DFT results

PBEsol on r2SCAN+rVV10 geometries gives a shorted metal-ferroelectric-metal structure of Pca2_1 Hf0.5Zr0.5O2(111) with Ru(0001) as top and bottom electrodes (6 cation planes thick, ordered alloy, hcp Ru strained to fit the film, abrupt single-domain model, polarization counted from cubic fluorite, with Zn in place of all the outermost cations and 1 O removed for each outermost cation at its top interface) (remark: not checked against measurements) a difference between the polarities in the two interfaces' mean electron barrier (polarized up minus down) of -0.20 eV and an energy difference between the polarities (polarized up minus down) of -0.38 J/m².

r2SCAN+rVV10 gives an orthorhombic (Pca2_1) Hf0.5Zr0.5O2(001) ferroelectric capacitor with Ti-terminated TiN(111) electrodes at zero bias (8 cation planes thick, ordered alloy, rock-salt TiN strained to fit the film, abrupt single-domain model, polarization counted from cubic fluorite, with 1/2 O added for each outermost cation at its top interface) (remark: not checked against measurements; electrons in the film probably pin an interface's barrier) a difference between the polarities in the two interfaces' mean electron barrier (polarized up minus down) of 0.10 eV.

PBEsol on r2SCAN+rVV10 geometries gives an orthorhombic (Pca2_1) ZrO2(001) ferroelectric capacitor with Ti-terminated TiN(111) electrodes at zero bias (8 cation planes thick, rock-salt TiN strained to fit the film, abrupt single-domain model, polarization counted from cubic fluorite, with 1/2 F added for each outermost cation at its top interface) (remark: not checked against measurements; a band edge is near the Fermi level in r2SCAN+rVV10, so carriers may spill into the film; electrons in the film probably pin an interface's barrier) a difference between the polarities in the two interfaces' mean electron barrier (polarized up minus down) of 0.27 eV.

LDA on r2SCAN+rVV10 geometries gives a polar orthorhombic Hf0.5Zr0.5O2(111) thin film (space group Pca2_1) with iridium (111) top and bottom electrodes shorted together (6 cation planes thick, ordered alloy, fcc Ir strained to fit the film, abrupt single-domain model, polarization counted from cubic fluorite, with 1/2 H added for each outermost cation at its top interface) (remark: not checked against measurements) a difference between the polarities in the two interfaces' mean electron barrier (polarized up minus down) of -0.16 eV and an energy difference between the polarities (polarized up minus down) of 0.00 J/m².